[r²SCAN] monoclinic Na₄GaCl₅ (C2/m, #12), ε_biax = -2% in the (001) plane: harmonic mean of the directional hole effective masses = 2.128 m0, strain energy Es = 3.449 meV atom⁻¹, average of the two in-plane principal stresses (tension taken as positive) = -1.076 GPa
[GGA-PBEsol] Sr2OTe (P4/nmm): harmonic mean of the directional hole effective masses = 0.611 m0, median ħω of optical transitions = 5.301 eV
[HSE06] triclinic CuV₂O₆ (P1̄, #2), uniaxial [001] strain of +2% (remark: doubtful): harmonic mean of the directional hole effective masses = 2.598 m0
[PBEsol+D3] monoclinic La₄SeS₃O₄ (Cm, #8) (remark: doubtful): harmonic mean of the directional hole effective masses = 0.851 m0